DFT results

orthorhombic W2Se3S (Pnma, no. 62), interstitial hydrogen (H_i)
functional: r2SCAN+rVV10, against HSE06's band edges
donor level below the CBM: 0.35 eV
depth ΔE of the deepest defect level from the closer of Ec and Ev: 0.35 eV
E_f(H_i⁺, EF = E_VBM): 1.03 eV

rhombohedral Mg3WO6 (R-3, no. 148), interstitial chlorine (Cl_i)
functional: r2SCAN, against HSE06's band edges
donor level below the CBM: 2.34 eV
depth ΔE of the deepest defect level from the closer of Ec and Ev: 2.34 eV
EA − EV: 2.48 eV

high-temperature La2WO6, cadmium at the lanthanum position (Cd_La)
functional: r2SCAN, against HSE06's band edges
donor level below the CBM: 3.03 eV
depth ΔE of the deepest defect level from the closer of Ec and Ev: 1.31 eV
Cd acceptor transition level relative to the VBM: 1.31 eV

monoclinic SiTe2 (P21/c, no. 14), interstitial hydrogen (H_i)
functional: r2SCAN+rVV10, against HSE06's band edges
donor level below the CBM: 0.89 eV
EA − EV: 0.86 eV
depth ΔE of the deepest defect level from the closer of Ec and Ev: 0.86 eV
E_f(H_i⁺, EF = E_VBM): 0.87 eV

hexagonal La3TaSeS6 (P63, no. 173), calcium at the lanthanum position (Ca_La)
functional: r2SCAN, against HSE06's band edges
donor level below the CBM: 1.84 eV
EA − EV: 0.54 eV
depth ΔE of the deepest defect level from the closer of Ec and Ev: 0.54 eV
peak position of the acceptor luminescence band: 1.49 eV
classical capture barrier: 1.17 eV

triclinic Ca3Ge7Si5O27 (P1, no. 1), chromium at the germanium position (Cr_Ge)
functional: r2SCAN, against HSE06's band edges
donor level below the CBM: 3.40 eV
EA − EV: 3.20 eV
depth ΔE of the deepest defect level from the closer of Ec and Ev: 2.28 eV

sulvanite-type Cu3TaSe4, arsenic at the selenium position (As_Se)
functional: r2SCAN+rVV10, against HSE06's band edges
donor level below the CBM: 2.19 eV

wurtzite BeO (P63mc), interstitial Na
functional: r2SCAN, against HSE06's band edges
donor level below the CBM: 1.76 eV
EA − EV: 7.82 eV
depth ΔE of the deepest defect level from the closer of Ec and Ev: 1.76 eV

orthorhombic Rb2CuI3 (Pnma, no. 62), interstitial hydrogen (H_i)
functional: r2SCAN, against HSE06's band edges
donor level below the CBM: 2.69 eV
EA − EV: 1.94 eV
depth ΔE of the deepest defect level from the closer of Ec and Ev: 1.64 eV

BaLa2Ir2H12Te (C2/m), Ca on La's site
functional: r2SCAN, against HSE06's band edges
donor level below the CBM: 2.29 eV
dopant acceptor ionization energy EA − EV: 0.09 eV
depth ΔE of the deepest defect level from the closer of Ec and Ev: 0.09 eV

monoclinic Ga2Ge2O7 (P21/c, no. 14), interstitial hydrogen (H_i)
functional: r2SCAN, against HSE06's band edges
donor level below the CBM: 0.12 eV
depth ΔE of the deepest defect level from the closer of Ec and Ev: 0.12 eV
ΔE_form(H_i, q = +1, EF = E_VBM) for a H2 gas reservoir: -2.70 eV

orthorhombic Tl3NbO4 (Pmn21, no. 31), nitrogen at the oxygen position (N_O)
functional: r2SCAN+rVV10, against HSE06's band edges
remark: relaxed again to a b axis 10% shorter than its try's
donor level below the CBM: 1.95 eV
dopant acceptor ionization energy EA − EV: 0.62 eV
depth ΔE of the deepest defect level from the closer of Ec and Ev: 0.62 eV

orthorhombic CsLi3MgTe3 (Cmme, no. 67), antimony at the tellurium position (Sb_Te)
functional: r2SCAN+rVV10, against HSE06's band edges
donor level below the CBM: 2.34 eV
dopant acceptor ionization energy EA − EV: 0.87 eV
depth ΔE of the deepest defect level from the closer of Ec and Ev: 0.87 eV

Ca3Al2Ge3O12 garnet, interstitial ruthenium (Ru_i)
functional: r2SCAN, against HSE06's band edges
donor level below the CBM: 1.70 eV
depth ΔE of the deepest defect level from the closer of Ec and Ev: 2.61 eV

orthorhombic NdSI (Pca21, no. 29), phosphorus at the sulfur position (P_S)
functional: r2SCAN+rVV10, against HSE06's band edges
remark: 4f levels left out
donor level below the CBM: 2.05 eV
EA − EV: 1.18 eV
depth ΔE of the deepest defect level from the closer of Ec and Ev: 1.18 eV

CuInTe2 (I-42d), interstitial H
functional: r2SCAN+rVV10, against HSE06's band edges
donor level below the CBM: 0.51 eV
EA − EV: 0.51 eV
depth ΔE of the deepest defect level from the closer of Ec and Ev: 0.51 eV
E_f(H_i⁺, EF = E_VBM): 1.51 eV

cubic LuAlO3 (Ia-3, no. 206), interstitial lithium (Li_i)
functional: r2SCAN, against HSE06's band edges
donor level below the CBM: 0.76 eV
depth ΔE of the deepest defect level from the closer of Ec and Ev: 0.76 eV

MgAl2O4 spinel (Fd-3m, no. 227), interstitial silver (Ag_i)
functional: r2SCAN, against HSE06's band edges
donor level below the CBM: 0.76 eV
EA − EV: 6.42 eV
depth ΔE of the deepest defect level from the closer of Ec and Ev: 1.71 eV

orthorhombic Ga4As2O9 (Pmc21, no. 26), nitrogen at the oxygen position (N_O)
functional: r2SCAN, against HSE06's band edges
donor level below the CBM: 2.70 eV
EA − EV: 1.76 eV
depth of the deepest nitrogen defect level: 1.76 eV

orthorhombic Cu2SiSeS2 (Cmc21, no. 36), interstitial hydrogen (H_i)
functional: r2SCAN, against HSE06's band edges
donor level below the CBM: 1.39 eV
EA − EV: 0.83 eV
depth ΔE of the deepest defect level from the closer of Ec and Ev: 0.83 eV
E_f(H_i⁺, EF = E_VBM): 0.95 eV

tetragonal CsN3, carbon at the nitrogen position (C_N)
functional: r2SCAN, against HSE06's band edges
donor level below the CBM: 4.75 eV
EA − EV: 2.16 eV
depth ΔE of the deepest defect level from the closer of Ec and Ev: 2.16 eV
defect luminescence band maximum: 2.56 eV
classical capture barrier: 2.14 eV

monoclinic Cs3Ta2As4O12Cl (C2/m, no. 12), germanium at the arsenic position (Ge_As)
functional: r2SCAN, against HSE06's band edges
donor level below the CBM: 1.93 eV
depth ΔE of the deepest defect level from the closer of Ec and Ev: 1.93 eV
EA − EV: 2.15 eV

RbLiZnS2 (I-4m2), P on S's site
functional: r2SCAN+rVV10, against HSE06's band edges
donor level below the CBM: 2.91 eV
dopant acceptor ionization energy EA − EV: 1.78 eV
depth ΔE of the deepest defect level from the closer of Ec and Ev: 1.78 eV

orthorhombic OsGa2 (Fddd, no. 70), interstitial hydrogen (H_i)
functional: a hydrogen-like model (on r2SCAN+rVV10's band mass)
remark: a hydrogen-like estimate
donor level below the CBM: 0.01 eV
depth ΔE of the deepest defect level from the closer of Ec and Ev: 0.01 eV